compound, symmetry, theory, mean electron effective mass [m_e]
orthorhombic Al2 Se2 Sr1 Te2, No. 30, AM05, 0.39
rhombohedral O6 Sc1 Sr2 Ta1, No. 148, N12, 0.77
rhombohedral Cd1 F6 Si1, No. 148, HLE16, 0.80
AgZnAlS3, Cm, DFT-PBEsol, 0.19
HgInPS, R3m, hybrid DFT (HSE06), 0.08
monoclinic Cs1 H4 K1 N2, No. 6, DFT (r2SCAN), 0.45
orthorhombic Al2 Ga1 Lu1 N4, No. 25, DFT (r2SCAN), 0.48
rhombohedral At2 K1 Na1 O6, No. 146, TASK, 0.42
trigonal Ca1 Cl1 O6 Tl1, No. 149, DFT-PBEsol, 0.43
monoclinic Al2 As2 Ga3 In1 P4, No. 8, DFT-PBEsol, 0.10
Sr3Sc4O9, R-3, DFT-PBEsol, 0.79
monoclinic Cs2 Hg1 Pb1 S4, No. 5, AK13, 1.55